{"compound": "BaSr₂O₃", "space_group": "P3̄m1", "method": "PET-OMat-S (machine-learned potential)", "elastic constant C44 [GPa]": 48.57, "Poisson's ratio (Hill average)": 0.244, "longitudinal speed of sound in a polycrystal [km/s]": 5.148, "transverse speed of sound in a polycrystal [km/s]": 2.997, "elastic Debye temperature [K]": 370.6}
{"compound": "manganese disilicide (MnSi₂)", "space_group": "P6₂22", "method": "MACE-MPA-0 (machine-learned potential)", "elastic constant C44 [GPa]": 192.1, "Poisson's ratio (Hill average)": 0.257, "longitudinal speed of sound in a polycrystal [km/s]": 9.928, "transverse speed of sound in a polycrystal [km/s]": 5.681, "elastic Debye temperature [K]": 835.6}
{"compound": "HfNbMo₃", "space_group": "R3m", "method": "MACE-MPA-0 (machine-learned potential)", "elastic constant C44 [GPa]": 106.0, "Poisson's ratio (Hill average)": 0.357, "longitudinal speed of sound in a polycrystal [km/s]": 5.657, "transverse speed of sound in a polycrystal [km/s]": 2.664, "elastic Debye temperature [K]": 346.0}
{"compound": "TiPtAuCu", "space_group": "I-4m2", "method": "PET-MAD-S 1.6 (machine-learned potential)", "elastic constant C44 [GPa]": 83.15, "Poisson's ratio (Hill average)": 0.358, "longitudinal speed of sound in a polycrystal [km/s]": 4.152, "transverse speed of sound in a polycrystal [km/s]": 1.954, "elastic Debye temperature [K]": 266.3}
{"compound": "ZrPtPb", "space_group": "F4̄3m", "method": "DFT (PBEsol)", "elastic constant C44 [GPa]": 63.02, "Poisson's ratio (Hill average)": 0.313, "longitudinal speed of sound in a polycrystal [km/s]": 4.149, "transverse speed of sound in a polycrystal [km/s]": 2.163, "elastic Debye temperature [K]": 256.8}
{"compound": "Al₄BAs₄Sb", "space_group": "R3m", "method": "DFT (PBEsol)", "elastic constant C44 [GPa]": 33.13, "Poisson's ratio (Hill average)": 0.285, "Vickers hardness (empirical estimate) [GPa]": 5.385, "longitudinal speed of sound in a polycrystal [km/s]": 5.416, "transverse speed of sound in a polycrystal [km/s]": 2.972, "elastic Debye temperature [K]": 350.9}
{"compound": "MgRuCuSn", "space_group": "F4̄3m", "method": "DFT (PBEsol)", "elastic constant C44 [GPa]": 81.62, "Drude plasma energy (mean over directions) [eV]": 5.834, "resistivity times mean free path, ρλ (mean over directions) [10⁻¹⁶ Ω m²]": 9.678, "Poisson's ratio (Hill average)": 0.383}
{"compound": "NbRuZn₂", "space_group": "P4/mmm", "method": "DFT (PBEsol)", "elastic constant C44 [GPa]": 76.63, "Drude plasma energy (mean over directions) [eV]": 6.546, "Drude plasma energy (in the basal plane) [eV]": 7.288, "Drude plasma energy (along c) [eV]": 4.726, "resistivity times mean free path, ρλ (mean over directions) [10⁻¹⁶ Ω m²]": 7.288, "resistivity times mean free path, ρλ (in the basal plane) [10⁻¹⁶ Ω m²]": 6.089}
{"compound": "BaSrInRh₃O₈", "space_group": "R3m", "method": "PBE0-1/3", "elastic constant C44 [GPa]": 11.41, "highest zone-centre vibration of the computed cell [cm⁻¹]": 629.9, "Poisson's ratio (Hill average)": 0.383}
{"compound": "AgIn₂PSe₂", "space_group": "I4̄m2", "method": "optPBE-vdW", "elastic constant C44 [GPa]": 17.83, "Poisson's ratio (Hill average)": 0.354, "longitudinal speed of sound in a polycrystal [km/s]": 3.649, "transverse speed of sound in a polycrystal [km/s]": 1.733, "elastic Debye temperature [K]": 190.0}
{"compound": "Ti₃Pt₃Ge₂Si", "space_group": "I4̄m2", "method": "PET-OMAD-S (machine-learned potential)", "elastic constant C44 [GPa]": 80.94, "Poisson's ratio (Hill average)": 0.329, "longitudinal speed of sound in a polycrystal [km/s]": 5.000, "transverse speed of sound in a polycrystal [km/s]": 2.525, "elastic Debye temperature [K]": 327.6}
{"compound": "Ba₃In₂O₅Se", "space_group": "P4/mmm", "method": "SevenNet-0 (machine-learned potential)", "elastic constant C44 [GPa]": 18.43, "Poisson's ratio (Hill average)": 0.336, "longitudinal speed of sound in a polycrystal [km/s]": 4.023, "transverse speed of sound in a polycrystal [km/s]": 2.001, "elastic Debye temperature [K]": 246.9}
{"compound": "Y3GaAlN5", "space_group": "R3m", "method": "PET-OMat-S (machine-learned potential)", "elastic constant C44 [GPa]": 17.14, "Poisson's ratio (Hill average)": 0.368, "longitudinal speed of sound in a polycrystal [km/s]": 5.962, "transverse speed of sound in a polycrystal [km/s]": 2.728, "elastic Debye temperature [K]": 367.3}
{"compound": "BaPt₂As", "space_group": "I4̄2d", "method": "HISS", "elastic constant C44 [GPa]": 10.54, "Poisson's ratio (Hill average)": 0.384, "longitudinal speed of sound in a polycrystal [km/s]": 3.487, "transverse speed of sound in a polycrystal [km/s]": 1.516, "elastic Debye temperature [K]": 168.7}
{"compound": "Cs₄BeP₂", "space_group": "R3̄m", "method": "MACE-MPA-0 (machine-learned potential)", "elastic constant C44 [GPa]": 3.69, "Poisson's ratio (Hill average)": 0.380, "longitudinal speed of sound in a polycrystal [km/s]": 2.347, "transverse speed of sound in a polycrystal [km/s]": 1.032, "elastic Debye temperature [K]": 101.2}
{"compound": "Al₈NP₇", "space_group": "P4̄m2", "method": "GFN1-xTB (tight binding)", "elastic constant C44 [GPa]": 49.18, "Poisson's ratio (Hill average)": 0.277, "Vickers hardness (empirical estimate) [GPa]": 5.635, "longitudinal speed of sound in a polycrystal [km/s]": 7.270, "transverse speed of sound in a polycrystal [km/s]": 4.040, "elastic Debye temperature [K]": 491.3}
{"compound": "AuAl₃P₄", "space_group": "P3m1", "method": "PET-OMat-S (machine-learned potential)", "elastic constant C44 [GPa]": 20.93, "Poisson's ratio (Hill average)": 0.333, "longitudinal speed of sound in a polycrystal [km/s]": 5.541, "transverse speed of sound in a polycrystal [km/s]": 2.771, "elastic Debye temperature [K]": 334.8}
{"compound": "SrRuCoAs₂", "space_group": "I4̄m2", "method": "MACE-MPA-0 (machine-learned potential)", "elastic constant C44 [GPa]": 25.69, "Poisson's ratio (Hill average)": 0.313, "longitudinal speed of sound in a polycrystal [km/s]": 4.243, "transverse speed of sound in a polycrystal [km/s]": 2.215, "elastic Debye temperature [K]": 274.7}
{"compound": "Ti₂TaB₆", "space_group": "P6/mmm", "method": "MACE-MPA-0 (machine-learned potential)", "elastic constant C44 [GPa]": 298.7, "Poisson's ratio (Hill average)": 0.148, "longitudinal speed of sound in a polycrystal [km/s]": 9.285, "transverse speed of sound in a polycrystal [km/s]": 5.966, "elastic Debye temperature [K]": 943.5}
{"compound": "LaGaGe", "space_group": "P6/mmm", "method": "MACE-MPA-0 (machine-learned potential)", "elastic constant C44 [GPa]": 48.25, "Poisson's ratio (Hill average)": 0.253, "longitudinal speed of sound in a polycrystal [km/s]": 4.295, "transverse speed of sound in a polycrystal [km/s]": 2.471, "elastic Debye temperature [K]": 282.9}
{"compound": "NaK₂F₃", "space_group": "I4/mmm", "method": "PET-MAD-S 1.6 (machine-learned potential)", "elastic constant C44 [GPa]": 14.65, "Poisson's ratio (Hill average)": 0.263, "longitudinal speed of sound in a polycrystal [km/s]": 4.983, "transverse speed of sound in a polycrystal [km/s]": 2.825, "elastic Debye temperature [K]": 364.3}
{"compound": "Ba₃NF₃", "space_group": "Pm3̄m", "method": "DFT (PBEsol)", "elastic constant C44 [GPa]": 20.99, "Poisson's ratio (Hill average)": 0.278, "longitudinal speed of sound in a polycrystal [km/s]": 4.302, "transverse speed of sound in a polycrystal [km/s]": 2.386, "elastic Debye temperature [K]": 277.2}
{"compound": "NaAgF₂", "space_group": "P6₃/mmc", "method": "PET-MAD-S 1.6 (machine-learned potential)", "elastic constant C44 [GPa]": 14.45, "Poisson's ratio (Hill average)": 0.368, "longitudinal speed of sound in a polycrystal [km/s]": 3.932, "transverse speed of sound in a polycrystal [km/s]": 1.794, "elastic Debye temperature [K]": 255.0}
{"compound": "LiHg₂GaTe₄", "space_group": "I4̄2m", "method": "MACE-MPA-0 (machine-learned potential)", "elastic constant C44 [GPa]": 16.14, "Poisson's ratio (Hill average)": 0.310, "longitudinal speed of sound in a polycrystal [km/s]": 2.654, "transverse speed of sound in a polycrystal [km/s]": 1.393, "elastic Debye temperature [K]": 143.1}